EAM (force field) predicts that Au<sub>3</sub>Pd (0001) (P6<sub>3</sub>/mmc) (film thickness 9.4 Å) has an E<sub>surf</sub> of 1.05 J m⁻².
hybrid DFT (HSE06) gives the (100) surface of Y3Sc2InN6 (C2/m) (15.0 Å film) (remark: doubtful: it includes the strain energy of another functional's geometry) an E<sub>surf</sub> of 2.55 J m⁻².
hybrid DFT (HSE06) predicts that the (010) surface of Y6C2PS3 (C2/m) (11.3 Å film) (remark: doubtful: it includes the strain energy of another functional's geometry) has an E<sub>surf</sub> of 1.89 J m⁻².
mBEEF gives the (11-20) surface of YTlSeTe (P-6m2) (4.2 Å film) (remark: doubtful: it includes the strain energy of another functional's geometry) an E<sub>surf</sub> of 0.32 J m⁻².
r2SCAN+SOC predicts that AlCuPt (11-20) (P-3m1) (film thickness 8.5 Å) (remark: doubtful: it includes the strain energy of another functional's geometry) has an E<sub>surf</sub> of 1.50 J m⁻².
DFT (PBEsol) gives ordered In<sub>0.8</sub>Ga<sub>0.2</sub>P<sub>0.2</sub>As<sub>0.8</sub> (010) (Cm) (film thickness 8.4 Å) an E<sub>surf</sub> of 0.57 J m⁻².
DFT (PBEsol) gives AlAg<sub>5</sub> (10-10) (P-3m1) (film thickness 10.0 Å) an E<sub>surf</sub> of 1.10 J m⁻².
SevenNet-l3i5 (machine-learned potential) gives In<sub>3</sub>La<sub>4</sub> (10-10) (R-3) (film thickness 8.4 Å) an E<sub>surf</sub> of 0.43 J m⁻².
DFT (PBEsol) predicts that Ga<sub>5</sub>AgMg<sub>4</sub> (101) (P4/mmm) (film thickness 8.9 Å) (remark: doubtful: the cells may differ in a second way, such as a distortion that only some of them made, so their differences needn't come from the stated change) has an E<sub>surf</sub> of 0.83 J m⁻².
hybrid DFT (HSE06) gives Al<sub>5</sub>NiPdSr (010) (Imm2) (film thickness 10.8 Å) (remark: doubtful: it includes the strain energy of another functional's geometry) an E<sub>surf</sub> of 1.38 J m⁻².
DFT (r2SCAN) gives MnTaTi<sub>4</sub> (010) (C2/m) (film thickness 6.6 Å) an E<sub>surf</sub> of 2.26 J m⁻².
PET-OMAD-S (machine-learned potential) predicts that CuAgLa<sub>2</sub> (110) (P4/mmm) (film thickness 10.5 Å) has an E<sub>surf</sub> of 0.72 J m⁻².
vdW-DF-cx+SOC gives Sn<sub>2</sub>Co<sub>2</sub>Ca (100) (I4/mmm) (film thickness 4.2 Å) (remark: doubtful: it includes the strain energy of another functional's geometry) an E<sub>surf</sub> of 1.16 J m⁻².
r2SCAN+rVV10 gives Zr<sub>2</sub>Sc<sub>2</sub>O<sub>7</sub> (110) (C2/m) (film thickness 15.8 Å) (remark: doubtful: it includes the strain energy of another functional's geometry) an E<sub>surf</sub> of 0.95 J m⁻².
hybrid DFT (HSE06) predicts that monoclinic Pb3SSeTe(100) surface (C2/m) (19.5 Å film) has an E<sub>surf</sub> of 0.29 J m⁻².
MACE-MPA-0 (machine-learned potential) gives the (010) surface of MgPb3S3Se (Cm) (6.1 Å film) an E<sub>surf</sub> of 0.39 J m⁻².